| formula | symmetry | case | theory | remark | result |
|---|---|---|---|---|---|
| tetragonal Bi2Ba5OSe | P4/mmm, #123 | - | GGA-PBEsol | - | lowest optical phonon frequency at Γ (imaginary shown as negative) -86.70 1/cm |
| hexagonal Zn2Ni3Ba | P6/mmm, #191 | - | HSE | - | lowest optical phonon frequency at Γ (imaginary shown as negative) 21.64 1/cm |
| YSc3O8 | Cm | -1.6% biaxial strain in the (010) plane | GGA-PBEsol | - | lowest optical phonon frequency at Γ (imaginary shown as negative) 154.5 1/cm; average high-frequency dielectric constant 4.750; long-wavelength refractive index n_∞ averaged over polarisation directions 2.179 |
| orthorhombic Al3LiTi2 | Cmmm, #65 | - | GGA-PBEsol | - | lowest optical phonon frequency at Γ (imaginary shown as negative) 180.9 1/cm; electron-phonon interaction constant lambda 0.195; mean free path of electrons at 300 K 9.564 nm |
| AgPS3 | Immm | - | GGA-PBEsol | - | lowest optical phonon frequency at Γ (imaginary shown as negative) -119.9 1/cm |
| rhombohedral PtRh | R-3m, #166 | - | PET-OMat-S (machine-learned potential) | - | lowest optical phonon frequency at Γ (imaginary shown as negative) 57.11 1/cm |
| orthorhombic PdK2S2 | Immm, #71 | - | GGA-PBEsol | - | lowest optical phonon frequency at Γ (imaginary shown as negative) 86.34 1/cm; average high-frequency dielectric constant 5.777; long-wavelength refractive index n_∞ averaged over polarisation directions 2.404 |
| LiZr3 | Cmcm | - | GGA-PBEsol | - | lowest optical phonon frequency at Γ (imaginary shown as negative) 46.30 1/cm; electron-phonon interaction constant lambda 0.851; mean free path of electrons at 300 K 1.704 nm |
| tetragonal RuSr2N2 | I4/mmm, #139 | - | GGA-PBEsol | - | lowest optical phonon frequency at Γ (imaginary shown as negative) 107.1 1/cm |
| Zn2SnGeAs4 | I-4 | - | GGA-PBEsol | - | lowest optical phonon frequency at Γ (imaginary shown as negative) 62.28 1/cm; mean κ_lat (T = 300 K) 14.27 W m⁻¹ K⁻¹; in-plane (⊥ c) lattice thermal conductivity at 300 K 14.13 W m⁻¹ K⁻¹; κ_L,c(300 K) 14.53 W m⁻¹ K⁻¹; orientation-averaged phonon thermal conductivity at 300 K for isotopically pure material 14.60 W m⁻¹ K⁻¹ |
| monoclinic ordered Ga0.5Al0.5BAs2 | Cm, #8 | on the lattice of GaAlB2P4 | GGA-PBEsol | - | lowest optical phonon frequency at Γ (imaginary shown as negative) 26.76 1/cm |
| monoclinic LaSrO4 | Cm, #8 | +2.25% biaxial strain in the (100) plane, other dimensions held | PET-OMat-S (machine-learned potential) | - | lowest optical phonon frequency at Γ (imaginary shown as negative) 94.51 1/cm |
| trigonal ordered In0.75Al0.25As0.5P0.5 | P3m1, #156 | - | PET-OMat-S (machine-learned potential) | - | lowest optical phonon frequency at Γ (imaginary shown as negative) 40.94 1/cm |
| Sc5SbP4 | Immm | - | GGA-PBEsol | - | lowest optical phonon frequency at Γ (imaginary shown as negative) 76.35 1/cm |
| tetragonal Co2IrNb | P4/mmm, #123 | - | HSE | - | lowest optical phonon frequency at Γ (imaginary shown as negative) 156.8 1/cm |
| Bi4Sb2Se3 | P-3m1 | on the lattice of Bi4As2Se3 | DFT-LDA | - | lowest optical phonon frequency at Γ (imaginary shown as negative) 32.48 1/cm |
| tetragonal Al2TiSi | I4/mmm, #139 | on the lattice of ZrAl2Si | GGA-PBEsol | - | lowest optical phonon frequency at Γ (imaginary shown as negative) 154.9 1/cm; phonon-limited basal-plane resistivity at 300 K 48.31 μΩ·cm; c-axis resistivity due to electron-phonon scattering at 300 K 35.14 μΩ·cm; electron-phonon interaction constant lambda 0.549; mean free path of electrons at 300 K 3.644 nm |
| monoclinic Mo2TaN | C2/m, #12 | - | rev-vdW-DF2 | - | lowest optical phonon frequency at Γ (imaginary shown as negative) 120.6 1/cm |
| rhombohedral ordered Sn0.5Ge1.5SiN4 | R-3m, #166 | - | GGA-PBEsol | - | lowest optical phonon frequency at Γ (imaginary shown as negative) 116.8 1/cm |
| Rb2VCl3F | Immm | - | r²SCAN | not the ground state | lowest optical phonon frequency at Γ (imaginary shown as negative) 47.29 1/cm |
| Ba3ZnO | Pm-3m | on the lattice of Ca3ZnO | SevenNet-0 (machine-learned potential) | - | lowest optical phonon frequency at Γ (imaginary shown as negative) -161.2 1/cm |
| orthorhombic Na2RbH3 | Immm, #71 | +1.5% uniaxial strain along [001], other dimensions held | GGA-PBEsol | - | lowest optical phonon frequency at Γ (imaginary shown as negative) 72.24 1/cm |
| MgZrZn2 | P4/mmm | - | SOGGA | - | lowest optical phonon frequency at Γ (imaginary shown as negative) 127.9 1/cm |
| 2H-ScCuO2 | P63/mmc | +2% uniaxial strain along [0001], other dimensions held | r²SCAN | - | lowest optical phonon frequency at Γ (imaginary shown as negative) 62.00 1/cm; average high-frequency dielectric constant 5.463; long-wavelength refractive index n_∞ averaged over polarisation directions 2.337; refractive index difference n_e − n_o -0.172 |